{"formula": "monoclinic HfO2", "sg": "P21/c, No. 14", "case": "Ta replacing Hf (Ta_Hf), charge 0, spin 1/2, about C1 symmetry, nucleus: Hf with 7 O at 2.05 to 2.25 Å, 3.44 Å from the atom with the most spin", "xc": "HSE06", "remark": "hardly checked against measurements for such a metal; the isotropic part lacks core polarization", "¹⁷⁷Hf A-tensor eigenvalue of smallest magnitude [MHz]": 9.05, "principal component of A(¹⁷⁷Hf) with the second-largest magnitude [MHz]": 9.38, "¹⁷⁷Hf principal hyperfine coupling constant (largest in magnitude) [MHz]": 10.1}